First-principles data

compound, symmetry, system, theory, calculated gap between filled and empty levels [eV]
Sn2Ge11Si3, Pm, "C_{Ge} center (site 7 of 11), sublattice concentration 1/22", r²SCAN, 0.000